{"formula": "a-InGaZnO (In:Ga:Zn = 4:2:3)", "case": "O atom (neighbours Zn at 1.88 Å (which has 4 O), In at 2.12 Å (6 O), In at 2.17 Å (6 O), In at 2.60 Å (5 O); 2.65 Å from the defect) at interstitial H (charge -1; as H on metal; nearest metals In at 1.9 Å, In at 1.9 Å, Zn at 3.5 Å, Zn at 3.5 Å and In at 3.6 Å)", "xc": "DFT-r2SCAN", "remark": "such values missed their lab check; a learned potential made the glass; usually not the lowest form at this charge; includes a lasting rearrangement of the glass", "NQCC C_Q for ¹⁷O [MHz]": -2.09, "EFG asymmetry parameter η": 0.44}